Crystal & Space group & Method & Remark & Highest Γ-point phonon frequency [cm-1] \\
\hline
pseudobrookite Sc$_2$TiO$_5$ & - & r2SCAN meta-GGA & without LO-TO splitting & 780 \\
HgCdO2 & C2/m & r2SCANh & without LO-TO splitting & 660 \\
Ba$_2$Nb$_2$O$_7$ & P$\bar{1}$, No. 2 & r2SCAN meta-GGA & without LO-TO splitting & 871 \\
DyTiO$_3$Cl & C2/m, No. 12 & HSE06 hybrid DFT & without LO-TO splitting & 779 \\
TiGeO4 & Cmmm & r2SCANh & without LO-TO splitting & 846 \\
ZrSnO4 & Cmmm & PBE0 & without LO-TO splitting & 777 \\
InSiS$_3$ & P$\bar{3}$1m, No. 162 & r2SCAN+rVV10 & without LO-TO splitting & 589 \\
Zr2Se3S3 & Pm & r2SCAN+rVV10 & without LO-TO splitting & 419 \\